{"formula": "Hf2ZrTi3N6", "sg": "P3m1, #156", "case": "Ta_Hf (site 2 of 2), substituted fraction x = 1/8", "xc": "HSE06", "remark": "doubtful: the average over energy may be far from the value at the Fermi level itself, and can even change the other way", "density of electronic states g(E) within roughly 0.4 eV on either side of the Fermi level [states/eV per atom]": 0.241}
{"formula": "La6TaO12", "sg": "R-3, #148", "case": "neutral H_i, 38-atom host supercell", "xc": "rMS-RPBEl", "density of electronic states g(E) within roughly 0.4 eV on either side of the Fermi level [states/eV per atom]": 0.731}
{"formula": "La2Rh3Co2B4", "sg": "Fmmm, #69", "case": "neutral Rh_La, 33-atom cell, chemical potentials of the pure elements", "xc": "WC", "remark": "doubtful: it includes the strain energy of another functional's geometry", "defect formation enthalpy ΔH_f [eV]": 2.1}
{"formula": "ZrSnS2Se2", "sg": "Pmn21, #31", "case": "sheet, 3-layer stack", "xc": "LDA", "remark": "doubtful", "conduction band minimum below the vacuum level [eV]": 6.4}
{"formula": "LaRh2NiB", "sg": "P2/m, #10", "case": "Fe_Ni, substituted fraction x = 1/6", "xc": "r²SCAN", "density of electronic states g(E) within roughly 0.4 eV on either side of the Fermi level [states/eV per atom]": 0.215, "degree of spin polarisation around E_F [%]": -30.07, "total magnetic moment per cell [Bohr magnetons]": 1.422, "largest local magnetic moment (spin contribution) [Bohr magnetons]": 2.038}
{"formula": "Nb6Ta5Ti", "sg": "Immm, #71", "xc": "rMS-RPBEl", "calculated bandgap [eV]": 0.0}
{"formula": "LaSAt", "sg": "R-3m, #166", "xc": "HSE06+D3(BJ)", "calculated largest energy gap near the Fermi level [eV]": 3.147, "calculated HOMO-LUMO energy gap ΔE_HL [eV]": 3.147}
{"formula": "Pd2AuAg2In2", "sg": "C2/m", "case": "(110) surface, 11.3 Å film", "xc": "HSE03", "density of electronic states g(E) within roughly 0.2 eV on either side of the Fermi level [states/eV per atom]": 0.307}
{"formula": "FeTi2Si2", "sg": "P4/mbm", "case": "(100) surface, 6.0 Å film", "xc": "MACE-MPA-0 (machine-learned potential)", "E_surf [J/m²]": 2.4}
{"formula": "CaRhAsF", "sg": "P4/nmm, #129", "case": "neutral V_Ca, 32-atom host supercell", "xc": "r²SCAN", "average outward displacement of the defect's nearest neighbors [Å]": 0.221, "largest displacement of a host atom [Å]": 0.222}
{"formula": "BaCu2Al3", "sg": "Cmcm, #63", "case": "Au_Cu, substituted fraction x = 1/8", "xc": "r²SCAN", "substitution energy [eV]": -0.7}
{"formula": "LiAgMoO4", "sg": "I-4, #82", "xc": "r2SCAN+rVV10", "calculated bandgap [eV]": 3.2}